First-principles data

crystal; symmetry; case; method; remark; result
copper disulfide (CuS2); Pa-3; neutral S self-interstitial, 24-site supercell; DFT-PBE; -; largest shift of a host atom 0.925 Å
cubic indium nitride; -; neutral In monovacancy, 32-site supercell; DFT-r2SCAN; doubtful; largest spin moment on one atom 0.493 μB